formula	space group	functional	stiffness coefficient c44 [GPa]	stiffness coefficient c55 [GPa]	stiffness coefficient c66 [GPa]	stiffness coefficient c15 [GPa]	stiffness coefficient c25 [GPa]	stiffness coefficient c35 [GPa]
CuSO4	C2/c, monoclinic	DFT-r2SCAN	16.2	48.0	32.4	-13.4	13.5	-20.1